DFT results

Pd adsorbed on free-standing single-layer 2H-MoSe2 / rev-vdW-DF2 (remark: such values missed their lab check) / acceptor ionization energy (0/1−): 2.04 eV / (0/1−) acceptor level below the conduction band: -0.55 eV / (0/-1) transition level referenced to vacuum: -3.49 eV
Ti2InN MAX phase, r2SCAN-optimized geometry / PBEsol + Boltzmann transport with a constant mean free path (remark: not checked against measurements) / transverse orbital magnetoresistance Δρ/ρ at Bλ = 100 T nm (averaged over three axes): 1.8 % / transverse orbital magnetoresistance Δρ/ρ at Bλ = 1000 T nm (averaged over three axes): 47 % / orbital LMR at B × MFP = 100 T nm (mean of three axes): 0.53 % / orbital LMR at B × MFP = 1000 T nm (mean of three axes): 9.3 %
ionizing electron–Ru(PF3)2 collision producing Ru(PF3) + PF3⁺ + 2e in the gas phase / B2GP-PLYP-D3(BJ)//ωB97X-D3(BJ) (remark: not checked against measurements; a ground state's spin is unsure) / E_th (thermochemical, 0 K): 13.01 eV
amorphous InZnO_x (In/Zn = 1/2), O atom (bonded to 4 Zn; 3.03 Å from the defect) at an O vacancy (charge +2; the missing O was bonded to 1 In and 3 Zn; nearest metals In at 2.3 Å, Zn at 2.4 Å, Zn at 2.5 Å, Zn at 2.7 Å and Zn at 3.3 Å) / r2SCAN meta-GGA (remark: such values missed their lab check; a learned potential made the glass) / NQCC C_Q for ¹⁷O: 2.41 MHz / η_Q: 0.44
sellaite (MgF2), As_i / HSE06 hybrid DFT / d_NN(As–Mg) at q = -2: 2.45 Å / d_NN(As–Mg) at q = -3: 2.39 Å
O vacancy occupied by a single H atom in amorphous In-Ga-Zn-O (In:Ga:Zn = 1:3:2), q = 0, H–Ga = 1.67 Å, H–Zn = 1.75 Å, nearest O at 2.79 Å from H / r2SCAN meta-GGA (remark: a learned potential made the glass) / Bader charge of the hydrogen atom: -0.45 e
clean Rh(111), surface Rh atom (bonded to H and 9 Rh; level with the adsorbate-free surface's top heavy atom; one of 3 alike) beside the adsorbed product of the step N2H4 → NHNH2* + H* (N2H4 dissociates at a bond to H), adsorption density 1.01 nm⁻² / r2SCAN ΔSCF on r2SCAN+rVV10 geometries (remark: the product may have lower forms) / Fermi-referenced Rh 3d5/2 XPS binding energy calibrated to a single measured peak: 306.83 eV / XPS chemical shift of Rh 3d5/2 from the substrate component: -0.39 eV / Rh 3d5/2 BE shift from the substrate line (initial-state part only): -0.44 eV / final-state (screening) contribution to the Rh 3d5/2 binding energy shift from the substrate line: 0.05 eV
bond scission of adsorbed CHC that gives C2* and H* on copper (111) / harmonic transition-state theory on rev-vdW-DF2 (remark: this method missed its lab check on barriers) / log₁₀ of the forward rate constant k_f (s⁻¹) at 200 °C: -1.1 / log₁₀ of the forward rate constant k_f (s⁻¹) at 300 °C: 1.4 / log₁₀ of the forward rate constant k_f (s⁻¹) at 400 °C: 3.1 / lg(k_rev/s⁻¹) at 300 °C, site-normalised, unit coverages: 5.9